Computed values

When In5AlAs2P4 (P1) is calculated with r2SCANh (remark: doubtful: it includes the strain energy of another functional's geometry), the energy of mixing from In5AlAs6 and In5AlP6 in the R3 structure is 2.048 meV/atom.

When In5AlAsP5 (R3) is calculated with HSE06, the energy of mixing from In5AlAs6 and In5AlP6 in the R3 structure is 2.920 meV/atom.